The (110) surface of ScPd₂Pb in Fm3̄m, cubic (top layer ScPd₂Pb, then ScPd₂Pb) was studied in r2SCAN, where its surface energy equals 1.03 J/m2.